DFT results

The reaction [C2H3O2]* + Mo(PhEt)2 → [C2H3O2]Mo(PhEt)* + PhEt (Mo(PhEt)2 = bis(ethylbenzene)molybdenum) at a full inhibitor layer of acetic acid (bound by AcOH + OH* → C2H3O2* + H2O; 3.4 per nm²), less one molecule per cell, on a-SiO2 slab with 4.1 surface OH per nm² (supercell area 1.45 nm², p_gas = 10 Pa) was studied in transition-state theory on r²SCAN+rVV10 (remark: not checked against measurements; from a constrained structure, not a true saddle; one patch of a glass that a learned potential made; the constraint may raise the top; the products lie above the transition state; the slab has a lower form; with estimated vibrations), where its log10 γ (γ = reaction probability per collision) at 250 °C equals -16.2.

Within transition-state theory on r²SCAN+rVV10, the reaction MoCl5 → MoCl4* + Cl* at a full inhibitor layer of (dimethylamino)trimethylsilane (bound by SiMe3(NMe2) → SiC3H9* + C2H6N*; 1.1 per nm²), less one molecule per cell, on Mo(110) + (2×1)-O(3-fold hollow) at θ = 1/2 (supercell area 1.82 nm², p_gas = 10 Pa) (remark: not checked against measurements; an upper limit; with estimated vibrations) is found to have a log10 γ (γ = reaction probability per collision) at 400 °C of 0.0.

The reaction OH* + Hhfac → hfac* + H2O (Hhfac = hexafluoroacetylacetone (enol)) on a-HfO2 slab with 6.7 surface OH per nm² (supercell area 1.19 nm², p_gas = 10 Pa) was studied in transition-state theory on rev-vdW-DF2//r²SCAN+rVV10 (remark: this method missed its lab check on sticking probabilities; one patch of a glass that a learned potential made), where its log10 γ (γ = reaction probability per collision) at 250 °C equals -1.2.

Within transition-state theory on optB88-vdW//r²SCAN+rVV10, the reaction O-H* + SiHCl3 → O-SiHCl2* + HCl on a-Al2O3 slab with 7.2 surface OH per nm² (supercell area 1.11 nm², p_gas = 10 Pa) (remark: r2SCAN+rVV10 missed its lab check on sticking probabilities; a lower path may exist; an adduct forms first, over the path's highest saddle; one patch of a glass that a learned potential made; other bonds change too; the slab has a lower form) is found to have a log10 γ (γ = reaction probability per collision) at 250 °C of -0.9.